At the HSE06 on r2SCAN geometries level, an O atom (bonded to 1 In, 2 Ga and 1 Zn at 1.90 to 2.27 Å) in low-density amorphous structure of InGaZnO4 at 5.24 grams per cubic centimetre (defect-free, quenched sample 6) (remark: such values missed their lab check; a learned potential made the glass) shows a ¹⁷O quadrupolar coupling constant C_Q of -3.44 MHz.

According to LAK on r2SCAN geometries, an O atom (bonded to 2 In and 2 Zn; 3.01 Å from the defect) at an O vacancy holding one H (charge -1; as H on metal; the missing O was bonded to 2 In and 2 Zn; nearest metals Zn at 1.9 Å, In at 1.9 Å, Zn at 2.3 Å, In at 2.6 Å and Zn at 3.7 Å) in amorphous 2:1:3 indium-gallium-zinc oxide (remark: such values missed their lab check; a learned potential made the glass; it may ionize in a larger cell; metals trap two of the electrons, and in HSE06 such forms are almost never as stable as charge +1; the sign means little, as η is near 1) has a ¹⁷O quadrupolar coupling constant C_Q of -2.02 MHz.

At the DFT (r2SCAN) level, an O atom (bonded to 2 Ga and 1 Zn; 2.72 Å from the defect) at an O vacancy (charge 0; the missing O was bonded to 2 In, 1 Ga and 1 Zn; nearest metals In at 1.8 Å, In at 1.9 Å, Ga at 2.2 Å, Zn at 2.5 Å and Ga at 3.6 Å) in amorphous 1:3:2 indium-gallium-zinc oxide (remark: such values missed their lab check; a learned potential made the glass) shows a ¹⁷O quadrupolar coupling constant C_Q of -3.33 MHz and a quadrupolar asymmetry of 0.81.

At the DFT (r2SCAN) level, an O atom (bonded to 4 Zn; 2.42 Å from the defect) at interstitial H (charge -1; as H on metal; nearest metals In at 1.8 Å, Zn at 1.9 Å, In at 2.5 Å, In at 2.8 Å and Zn at 2.8 Å) in amorphous In-Zn oxide (In:Zn = 1:1) (remark: such values missed their lab check; a learned potential made the glass; usually not the lowest form at this charge) shows a ¹⁷O quadrupolar coupling constant C_Q of 2.63 MHz and a quadrupolar asymmetry of 0.52.

At the DFT (r2SCAN) level, an O atom (bonded to 2 In and 1 Ga; 3.20 Å from the defect) at interstitial H (charge -1; as H on metal; nearest metals Ga at 1.6 Å, In at 2.5 Å, Zn at 3.3 Å, Zn at 3.3 Å and In at 3.3 Å) in amorphous 2:2:1 indium-gallium-zinc oxide (remark: such values missed their lab check; a learned potential made the glass; usually not the lowest form at this charge) shows a ¹⁷O quadrupolar coupling constant C_Q of 6.06 MHz and a quadrupolar asymmetry of 0.36.

At the LAK on r2SCAN geometries level, an O atom (bonded to 1 In, 1 Ga and 2 Zn; to 1 In, 1 Ga and 1 Zn without the defect; 2.48 Å from the defect) at interstitial H (charge -1; as H on metal; nearest metals Zn at 1.7 Å, Ga at 1.7 Å, Zn at 2.8 Å, Zn at 2.9 Å and Ga at 3.1 Å) in amorphous 5:1:3 indium-gallium-zinc oxide (remark: such values missed their lab check; a learned potential made the glass; usually not the lowest form at this charge; includes a lasting rearrangement of the glass) shows a ¹⁷O quadrupolar coupling constant C_Q of -3.88 MHz.

At the DFT (r2SCAN) level, an O atom (bonded to 1 In, 1 Ga and 1 Zn; 3.14 Å from the defect) at interstitial H (charge -1; as a hydroxyl; nearest metals Zn at 2.3 Å, In at 2.5 Å, In at 2.8 Å, Zn at 2.8 Å and Ga at 3.1 Å) in amorphous 1:1:2 indium-gallium-zinc oxide (remark: such values missed their lab check; a learned potential made the glass; it may ionize in a larger cell; metals trap two of the electrons, and in HSE06 such forms are almost never as stable as charge +1; includes a lasting rearrangement of the glass) shows a ¹⁷O quadrupolar coupling constant C_Q of 5.13 MHz and a quadrupolar asymmetry of 0.39.

According to DFT (r2SCAN), an O atom (bonded to 2 In and 2 Zn at 2.05 to 2.18 Å) in amorphous indium zinc oxide with an atomic In:Zn ratio of 1:3 (defect-free, quenched sample 1) (remark: such values missed their lab check; a learned potential made the glass) has a ¹⁷O quadrupolar coupling constant C_Q of -1.93 MHz and a quadrupolar asymmetry of 0.20.

According to LAK on r2SCAN geometries, an O atom (bonded to 3 In and 1 Zn; 3.45 Å from the defect) at an O vacancy (charge 0; the missing O was bonded to 2 In, 1 Ga and 1 Zn; nearest metals Ga at 1.3 Å, In at 2.0 Å, In at 2.4 Å, Zn at 2.5 Å and In at 3.5 Å) in amorphous 4:1:1 indium-gallium-zinc oxide (remark: such values missed their lab check; a learned potential made the glass) has a ¹⁷O quadrupolar coupling constant C_Q of 1.45 MHz.

At the LAK on r2SCAN geometries level, an O atom (bonded to 2 In and 2 Zn; 3.86 Å from the defect) at an O vacancy holding one H (charge -1; as H on metal; the missing O was bonded to 1 In, 1 Ga and 1 Zn; nearest metals Ga at 1.6 Å, In at 2.2 Å, Zn at 2.9 Å, In at 3.3 Å and In at 3.5 Å) in amorphous In-Ga-Zn oxide (In:Ga:Zn = 5:1:6) (remark: such values missed their lab check; a learned potential made the glass; it may ionize in a larger cell; metals trap two of the electrons, and in HSE06 such forms are almost never as stable as charge +1) shows a ¹⁷O quadrupolar coupling constant C_Q of 4.42 MHz.

According to HSE06 on r2SCAN geometries, an O atom (bonded to 1 In and 2 Ga; 2.72 Å from the defect) at an O vacancy (charge 0; the missing O was bonded to 2 In and 2 Ga; nearest metals Ga at 1.8 Å, In at 1.9 Å, Ga at 2.2 Å, In at 2.7 Å and Ga at 3.3 Å) in amorphous indium gallium oxide with an atomic In:Ga ratio of 3:1 (remark: such values missed their lab check; a learned potential made the glass; it may ionize in a larger cell) has a ¹⁷O quadrupolar coupling constant C_Q of 5.00 MHz.

According to DFT (r2SCAN), an O atom (bonded to 1 In and 3 Zn; 1.67 Å from the defect) at interstitial H (charge +1; as a hydroxyl; nearest metals Zn at 2.5 Å, Zn at 2.5 Å, Zn at 2.5 Å, In at 2.6 Å and In at 2.7 Å) in amorphous 2:1:2 indium-gallium-zinc oxide (remark: such values missed their lab check; a learned potential made the glass; the structure isn't a minimum in HSE06) has a ¹⁷O quadrupolar coupling constant C_Q of -2.17 MHz and a quadrupolar asymmetry of 0.46.

According to DFT (r2SCAN), an O atom (bonded to 4 Zn; 3.04 Å from the defect) at interstitial H (charge -1; as H on metal; nearest metals Zn at 1.7 Å, Zn at 1.9 Å, In at 2.5 Å, Zn at 2.6 Å and Zn at 2.7 Å) in amorphous indium zinc oxide with an atomic In:Zn ratio of 1:5 (remark: such values missed their lab check; a learned potential made the glass; usually not the lowest form at this charge; the sign means little, as η is near 1) has a ¹⁷O quadrupolar coupling constant C_Q of 2.21 MHz and a quadrupolar asymmetry of 0.97.

At the HSE06 on r2SCAN geometries level, an O atom (neighbours Ga at 1.89 Å (which has 3 O), Zn at 1.98 Å (4 O), In at 2.09 Å (5 O); 2.6 Å from the defect) at an O vacancy (charge 0; the missing O was bonded to 2 In and 1 Ga; nearest metals Ga at 1.6 Å, In at 1.7 Å, In at 2.2 Å, Zn at 3.8 Å and In at 3.9 Å) in amorphous 2:1:1 indium-gallium-zinc oxide (remark: such values missed their lab check; a learned potential made the glass) shows a ¹⁷O quadrupolar coupling constant C_Q of 6.05 MHz and a quadrupolar asymmetry of 0.61.

According to DFT (r2SCAN), an O atom (bonded to 3 In and 1 Zn; 3.19 Å from the defect) at interstitial H (charge -1; as H on metal; nearest metals Zn at 1.7 Å, Zn at 1.8 Å, In at 2.4 Å, In at 3.2 Å and Ga at 3.2 Å) in amorphous 4:2:3 indium-gallium-zinc oxide (remark: such values missed their lab check; a learned potential made the glass; usually not the lowest form at this charge; includes a lasting rearrangement of the glass) has a ¹⁷O quadrupolar coupling constant C_Q of 2.66 MHz and a quadrupolar asymmetry of 0.20.

According to DFT (r2SCAN), an O atom (bonded to 3 In and 1 Zn at 1.97 to 2.31 Å) in amorphous 3:1:2 indium-gallium-zinc oxide (defect-free, quenched sample 1) (remark: such values missed their lab check; a learned potential made the glass) has a ¹⁷O quadrupolar coupling constant C_Q of 3.22 MHz and a quadrupolar asymmetry of 0.55.

According to DFT (r2SCAN), an O atom (bonded to 2 In and 1 Zn; 1.83 Å from the defect) at an O vacancy holding two H (charge +2; as one H on metal and a hydroxyl; the missing O was bonded to 3 In; nearest metals In at 2.1 Å, In at 2.1 Å, In at 2.3 Å, In at 3.4 Å and In at 3.6 Å) in amorphous indium zinc oxide with an atomic In:Zn ratio of 5:1 (remark: such values missed their lab check; a learned potential made the glass; includes a lasting rearrangement of the glass) has a ¹⁷O quadrupolar coupling constant C_Q of -4.37 MHz and a quadrupolar asymmetry of 0.28.

According to r2SCAN with semicore states, an O atom (bonded to 4 In at 2.10 to 2.21 Å) (the lower in coupling of 2 such) in In2O3 in the amorphous phase (defect-free, quenched sample 4) (remark: such values missed their lab check; a learned potential made the glass) has a ¹⁷O quadrupolar coupling constant C_Q of -1.93 MHz.

According to LAK on r2SCAN geometries, an O atom (bonded to 3 Ga at 1.83 to 2.00 Å) in amorphous Ga-Zn oxide (Ga:Zn = 1:1) (defect-free, quenched sample 1) (remark: such values missed their lab check; a learned potential made the glass) has a ¹⁷O quadrupolar coupling constant C_Q of 5.38 MHz.

At the HSE06 on r2SCAN geometries level, an O atom (bonded to 2 In and 1 Ga at 1.85 to 2.15 Å) in amorphous 10:1:1 indium-gallium-zinc oxide (defect-free, quenched sample 4) (remark: such values missed their lab check; a learned potential made the glass) shows a ¹⁷O quadrupolar coupling constant C_Q of 4.92 MHz.

At the LAK on r2SCAN geometries level, an O atom (bonded to 2 Ga; 2.81 Å from the defect) at an O vacancy (charge 0; the missing O was bonded to 3 Ga; nearest metals Ga at 1.6 Å, Ga at 1.7 Å, Ga at 2.4 Å, Ga at 2.8 Å and Zn at 3.1 Å) in amorphous gallium zinc oxide with an atomic Ga:Zn ratio of 2:1 (remark: such values missed their lab check; a learned potential made the glass; includes a lasting rearrangement of the glass) shows a ¹⁷O quadrupolar coupling constant C_Q of -4.92 MHz.

At the DFT (r2SCAN) level, an O atom (bonded to 2 In and 1 Ga; 2.74 Å from the defect) at an O vacancy holding one H (charge +1; as H on metal; the missing O was bonded to 1 In and 2 Ga; nearest metals Ga at 2.1 Å, Ga at 2.5 Å, In at 3.1 Å, Ga at 3.2 Å and Ga at 3.6 Å) in amorphous indium gallium oxide with an atomic In:Ga ratio of 2:1 (remark: such values missed their lab check; a learned potential made the glass) shows a ¹⁷O quadrupolar coupling constant C_Q of 5.73 MHz and a quadrupolar asymmetry of 0.13.

According to DFT (r2SCAN), an O atom (neighbours Ga at 1.88 Å (which has 5 O), Ga at 1.94 Å (5 O), Ga at 1.96 Å (5 O); 2.52 Å from the defect) at interstitial H (charge -1; as H on metal; nearest metals Ga at 1.6 Å, Ga at 2.1 Å, Ga at 2.8 Å, Ga at 2.8 Å and Ga at 3.5 Å) in Ga2O3 in the amorphous phase (remark: such values missed their lab check; a learned potential made the glass; usually not the lowest form at this charge) has a ¹⁷O quadrupolar coupling constant C_Q of 4.08 MHz and a quadrupolar asymmetry of 0.42.

At the DFT (r2SCAN) level, an O atom (bonded to 1 Ga and 2 Zn at 1.79 to 1.93 Å) in amorphous gallium zinc oxide with an atomic Ga:Zn ratio of 1:2 (defect-free, quenched sample 2) (remark: such values missed their lab check; a learned potential made the glass) shows a ¹⁷O quadrupolar coupling constant C_Q of 4.66 MHz and a quadrupolar asymmetry of 0.45.

At the LAK on r2SCAN geometries level, an O atom (bonded to 1 In and 3 Zn; 3.27 Å from the defect) at an O vacancy (charge +2; the missing O was bonded to 1 Ga and 3 Zn; nearest metals Ga at 2.1 Å, Zn at 2.4 Å, Zn at 2.4 Å, Zn at 2.6 Å and Zn at 2.9 Å) in amorphous In-Ga-Zn oxide (In:Ga:Zn = 1:3:6) (remark: such values missed their lab check; a learned potential made the glass; includes a lasting rearrangement of the glass) shows a ¹⁷O quadrupolar coupling constant C_Q of 1.88 MHz.

At the DFT (r2SCAN) level, an O atom (bonded to 1 In and 2 Ga; to 3 Ga without the defect; 1.52 Å from the defect) at an O vacancy (charge +2; the missing O was bonded to 1 In and 2 Ga; nearest metals Ga at 1.7 Å, Ga at 1.8 Å, In at 2.1 Å, Ga at 3.0 Å and Ga at 3.2 Å) in amorphous indium gallium oxide with an atomic In:Ga ratio of 1:1 (remark: such values missed their lab check; a learned potential made the glass) shows a ¹⁷O quadrupolar coupling constant C_Q of 4.05 MHz and a quadrupolar asymmetry of 0.39.

According to HSE06 on r2SCAN geometries, an O atom (bonded to 1 In and 2 Ga; 3.52 Å from the defect) at an O vacancy (charge +2; the missing O was bonded to 1 Ga and 3 Zn; nearest metals Zn at 2.2 Å, Zn at 2.4 Å, Ga at 2.7 Å, Zn at 2.9 Å and In at 3.5 Å) in amorphous In-Ga-Zn oxide (In:Ga:Zn = 1:2:1) (remark: such values missed their lab check; a learned potential made the glass) has a ¹⁷O quadrupolar coupling constant C_Q of 4.84 MHz.

At the HSE06 on r2SCAN geometries level, an O atom (bonded to 3 In and 1 Zn; 3.36 Å from the defect) at an O vacancy (charge 0; the missing O was bonded to 1 In and 2 Ga; nearest metals In at 1.4 Å, Ga at 2.0 Å, Ga at 2.5 Å, Zn at 3.5 Å and Ga at 3.5 Å) in amorphous 2:3:1 indium-gallium-zinc oxide (remark: such values missed their lab check; a learned potential made the glass) shows a ¹⁷O quadrupolar coupling constant C_Q of 1.18 MHz.

According to r2SCAN with semicore states, an O atom (bonded to 3 In and 1 Ga at 1.87 to 2.32 Å) in amorphous 3:1:1 indium-gallium-zinc oxide (defect-free, quenched sample 2) (remark: such values missed their lab check; a learned potential made the glass) has a ¹⁷O quadrupolar coupling constant C_Q of 2.68 MHz.

At the r2SCAN with semicore states level, an O atom (bonded to 2 In and 2 Zn at 2.01 to 2.26 Å) in amorphous indium zinc oxide with an atomic In:Zn ratio of 1:2 (defect-free, quenched sample 2) (remark: such values missed their lab check; a learned potential made the glass) shows a ¹⁷O quadrupolar coupling constant C_Q of 2.20 MHz.